1. monoclinic Hf0.25Zr0.75O2, space group P21/c, doped with scandium (12.5% of cation sites) and containing 3.12% compensating oxygen vacancies, fully relaxed Zr21Hf7Sc4O62 supercell, one special quasi-random structure: r²SCAN+rVV10 mass density ρ 6.467 g/cm³, effective frequency of the polar phonons 350 1/cm